compound, case, theory, remark, switching barrier [meV per 4-atom cell]
"an SnS-type monolayer of PbGeTe2 (Ge and Te above, Pb and Te below)", uniform polarization reversal at fixed lattice, LDA, not checked against measurements, 24.93
SnS-type SiGeSeTe monolayer with Si and Te on top and Ge and Se on the bottom, "whole-cell coherent switching, frozen lattice", HSE06 on r2SCAN+rVV10 geometries, not checked against measurements; not at this method's own saddle, 205.63